Simulation summary

| formula | functional | remark | result |
|---|---|---|---|
| cubic Fe3Al(111) on a cubic SrF2(111) substrate | r²SCAN+rVV10 | this method failed a lab check: work of separation | ideal work of separation 1.26 J m⁻² |
| cubic Pt(110) on a tetragonal AgGaSe2(101) substrate, lattice match 3 | r²SCAN+rVV10 | this method failed a lab check: work of separation | ideal work of separation 2.01 J m⁻² |
| cubic Na(110) on a cubic LiTl(110) substrate | r²SCAN+rVV10 | - | ideal work of separation 0.818 J m⁻²; shortest interatomic distance across the interface 2.89 Å; work function of Na minus that of LiTl -0.671 eV |
| tetragonal VNi3(112) on a trigonal SnS2(0001) substrate | r²SCAN+rVV10 | this method failed a lab check: work of separation | ideal work of separation 2.41 J m⁻² |